tetragonal Si3CGe2 (I-4m2) was studied in DFT-LDA, where its mean atomic volume equals 17 Å3/atom.

Al5N2P2As (I-4m2) was studied in GGA-PBEsol, where its mean atomic volume equals 16 Å3/atom.

cubic perovskite NiKF3 was studied in PBEsol+U, where its net spin moment equals 0.0 μ_B/atom.

monoclinic AgLi5Cl6 (C2/m) was studied in DFT-LDA, where its lattice parameter a equals 18.63 Å, its unit cell dimension b equals 3.563 Å, its cell parameter along the c axis equals 6.204 Å, its mass per unit volume equals 3.037 g cm⁻³, its mean nearest-neighbour (NN) spacing equals 2.499 Å and its ∠(a, c) of the conventional cell equals 109.3 deg.

Within GGA-PBEsol, a sheet of Bi4Sb2S9 is found to have an ionization potential (IP) of 5.9 eV.

trigonal NbSiC2 (P3m1) ((0001) biaxial strain, ε = +2%) was studied in GGA-PBE, where its ε_⊥ (normal to the (0001) plane) equals -1.127 %.

A sheet of NiO was studied in DFT-LDA, where its DOS within ~0.4 eV of E_F equals 0.858 states/eV per atom and its average in-plane Young's modulus of the sheet equals 112.5 N/m.

Within GGA-PBEsol, CaSnPbCl6 (P312) (+1.2% biaxial strain in the (0001) plane) is found to have an ε_⊥ (normal to the (0001) plane) of -1.980 %.